Simulation summary

Formula, Functional, Energy from the start [eV]
"HfO2: polar orthorhombic HfO2 with 1 C and 1 La added, and 1 Hf and 2 O removed, in charge state +1, structure 903488", PBEsol, -0.24
"Si: silicon with 3 Si added, structure 382a64", PBEsol, 0.63